Computed values

rhombohedral In$_2$Sb$_2$S$_3$Te$_3$ (space group R3m), Br$_\text{S}$ center (site 3 of 3), 1-in-12 replacement by r2SCAN+D3(BJ) → substitution energy 0.07 eV
monoclinic Co$_7$Nb$_2$ (space group C2/m), (001) face, 5.8 Å thick by r2SCAN → net magnetic moment 1.09 μB/atom
monoclinic Pd$_8$NbTi$_2$ (space group C2/m) by PBEsol → volume 14.8 Å³/atom
cubic SnCuSb (space group F$\bar{4}$3m), (110) face, 6.9 Å thick by r2SCAN → mean distance to the nearest neighbour 2.687 Å, distance between the film's outermost nuclei 4.917 Å, shortest distance between two atoms 2.584 Å
In2AsBi (space group I-42d) by r2SCAN → volume 33.1 Å³/atom
Ti3SiC, (001) film, about 12 Å thick (on the ordered crystal's own axes) by PBEsol → lattice constant a 3.127 Å, lattice constant b 7.154 Å, mean distance to the nearest neighbour 2.172 Å, height between the outermost atoms 10.63 Å
monoclinic Y$_5$LaN$_6$ (space group C2/m) by WC (remark: doubtful: it includes the strain energy of another functional's geometry) → formation energy -2.03 eV/atom
monoclinic AlZnAuTi (space group P2/m) by r2SCAN → density 8.984 g/cm³, mean distance to the nearest neighbour 2.787 Å, mean distance from Al to its 12 nearest neighbours 2.804 Å
monoclinic Pb$_8$S$_3$Se$_3$Te$_2$ (space group Pm), Sn$_\text{Pb}$ center (site 1 of 8), 1-in-16 replacement by LDA (remark: doubtful: it includes the strain energy of another functional's geometry) → substitution energy 0.34 eV
trigonal Nb$_{14}$ScTa$_{15}$C$_{15}$ (space group P31m) by HSE06 → density of states within about 0.4 eV of the Fermi level 0.252 states/eV per atom
orthorhombic NaP (space group P2$_1$2$_1$2$_1$), (001) face, 15.1 Å thick by LDA (remark: doubtful: it includes the strain energy of another functional's geometry) → surface energy 0.38 J/m2
Mo2Ge3 (space group C2/m), neutral Mo interstitial, 30-atom cell, Mo-rich by r2SCAN → formation energy 0.32 eV
Rb2LaBiSe4 (space group P2/m), Ge substituting for Bi, 1 in 4 by PBEsol → net spin moment of the cell 0.918 μB, largest spin moment on one atom 0.150 μB
rhombohedral Ti$_2$Se$_3$ (space group R$\bar{3}$c), (10$\bar{1}$1) face, 5.2 Å thick by optPBE-vdW → ionization energy 5.00 eV
monoclinic TiMn$_2$Se$_4$ (space group Cm), (010) face, 8.7 Å thick by r2SCAN → mean distance to the nearest neighbour 2.501 Å, distance between the film's outermost nuclei 8.759 Å, shortest distance between two atoms 2.395 Å
tetragonal NbN (space group I4$_1$md) by PBEsol → formation energy -1.35 eV/atom; vs expt.: NbN (hexagonal): formation enthalpy -55.9 kcal/mol (298 K)
monoclinic Ga$_3$Cu$_3$Se$_2$Te$_4$ (space group Cc), Te$_\text{Se}$ (q = 0) center (site 2 of 2), supercell size: 24 atoms by HSE06 → computed widest gap near the Fermi level 1.231 eV, computed gap between filled and empty levels 1.231 eV
rhombohedral InAu$_3$Sc$_4$ (space group R$\bar{3}$m), (11$\bar{2}$0) face, 4.8 Å thick by HSE06 → work function 3.88 eV
monoclinic PtSTe (space group P2$_1$/m), (001) face, 13.4 Å thick by HSE06 → density of states within about 0.2 eV of the Fermi level 0.197 states/eV per atom
hexagonal WV$_2$ (space group P6$_3$/mmc), Vac$_\text{V}$ (q = 0) center (site 1 of 2), supercell size: 36 atoms by r2SCAN → density of states within about 0.4 eV of the Fermi level 0.696 states/eV per atom
orthorhombic LiH$_3$Si$_2$O$_6$ (space group Fdd2) by PBEsol → mean electron effective mass 0.51 m_e
monoclinic GaAl$_2$Li$_3$S$_6$ (space group Cm) by r2SCAN → elastic Debye temperature 351.0 K
cubic W$_4$BaO$_{12}$ (space group Im$\bar{3}$m), Sn$_\text{W}$ center, 1-in-8 replacement by PET-OMAD-S (machine-learned potential) → substitution energy 2.74 eV
monoclinic Ag$_4$SiGeSe$_2$Te$_4$ (space group Cm) by PET-OMAD-S (machine-learned potential) → volume 27.9 Å³/atom
trigonal Ga$_2$Rh$_2$Ge (space group P$\bar{3}$m1), H$_\text{i}$ (q = 0) center, 30-atom supercell, elemental reference states by PET-MAD-S 1.6 (machine-learned potential) → formation energy 0.49 eV
tetragonal Al$_2$CuPd (space group P4/mmm) by optB88-vdW → density of states within about 0.4 eV of the Fermi level 0.206 states/eV per atom
KLi2AsBr6 (space group R-3), (11-20) surface, 13.4 Å film by PBEsol+D3 → electron affinity 4.02 eV
Al2BiSbO8 (space group Cmmm), (100) surface, 9.6 Å film by r2SCAN → mean distance to the nearest neighbour 1.917 Å, distance between the film's outermost nuclei 8.893 Å, shortest distance between two atoms 1.818 Å
cubic HfTi$_3$CN$_3$ (space group Pm$\bar{3}$m), Zr$_\text{Hf}$ center, 1-in-4 replacement by mBEEF (remark: doubtful: it includes the strain energy of another functional's geometry) → substitution energy 0.24 eV
orthorhombic AlAgS$_2$ (space group Fdd2) by HSE06 → lattice constant a 8.113 Å, lattice constant b 8.113 Å, lattice constant c 10.38 Å, density 3.867 g/cm³, mean distance to the nearest neighbour 2.338 Å, mean distance from Al to its 4 nearest neighbours 2.259 Å; vs expt.: AlAgS2 (chalcopyrite, I-42d): density 3.94 g/cm³
tetragonal CdBeSi$_2$As$_4$ (space group I$\bar{4}$), Au$_\text{Cd}$ center, 1-in-4 replacement by SCAN+rVV10 → substitution energy 0.55 eV
trigonal CuNb$_2$CS$_2$ (space group P3m1) by vdW-DF3-opt1 → density of states within about 0.2 eV of the Fermi level 0.279 states/eV per atom